DFT results

1. Mn5SnO8 (space group I-4m2): r2SCAN+U electronic density of states N(EF) with SO coupling 0.29 per eV per atom